At the RPBE ΔSCF on r2SCAN+rVV10 geometries level, a surface W atom (bonded to O and 10 W, and to N of the adsorbate; 1.0 Å below the adsorbate-free surface's top heavy atom; one of 2 alike) beside the adsorbed product of the step Ti(NMe2)4 → Ti(NMe2)3* + NMe2* on W(110)-(2×1) with 0.5 ML of O in threefold hollow sites (adsorbate coverage of 0.88 per nm²) (remark: its lab check passed, but had no case like this; the product may have lower forms) shows a core-level W 4f7/2 binding energy (from the Fermi level, calibrated to one measured line) of 31.52 eV and a core-level W 4f7/2 binding-energy shift (relative to the substrate's own line) of 0.13 eV.